DFT results

With LDA, we obtain for Sn$_{2}$SiGeO$_{8}$ (Imm2) (remark: doubtful: it includes the strain energy of another functional's geometry) a formation enthalpy of -2.25 eV per atom.

With PBE+U, we obtain for Ba$_{6}$Ti$_{5}$MnO$_{18}$ (P3m1) a formation enthalpy of -3.36 eV per atom.

Calculations on wurtzite ZnS (P6$_{3}$mc) with MACE-MPA-0+D3(BJ) (machine-learned potential) yield a formation enthalpy of -0.87 eV per atom. Experimentally, ZnS (sphalerite, F-43m) has a formation enthalpy of -202.92 kJ/mol (298.15 K).

Calculations on In2Ga3AlP6 (Cm) with PET-OMat-S (machine-learned potential) yield a formation enthalpy of -0.38 eV per atom.

With PET-OMAD-S (machine-learned potential), we obtain for In$_{2}$AlBN$_{4}$ (Cm) a formation enthalpy of -0.33 eV per atom.

With r2SCAN, we obtain for PbF2 (Fm-3m) a formation enthalpy of -2.59 eV per atom. When it is measured, the formation enthalpy is -675.99 kJ/mol (beta, 298.15 K).

With PBE+U, we obtain for Na$_{2}$Li$_{6}$CrO$_{6}$ (P6$_{3}$cm) a formation enthalpy of -2.02 eV per atom.

Calculations on CoNiCu2 (Cmmm) with PBE yield a formation enthalpy of 0.13 eV per atom.

Calculations on Al4NPAs2 (Cm) with MACE-MPA-0 (machine-learned potential) yield a formation enthalpy of -0.56 eV per atom.

With PBEsol, we obtain for Nb$_{4}$O$_{5}$S$_{5}$ (P-1) a formation enthalpy of -1.54 eV per atom.

With PET-OMat-S+D3(BJ) (machine-learned potential), we obtain for InGaSe$_{2}$ (P3m1) a formation enthalpy of -0.50 eV per atom.

Calculations on KMn$_{2}$O$_{3}$ (R-3m) with PBE+U yield a formation enthalpy of -1.84 eV per atom.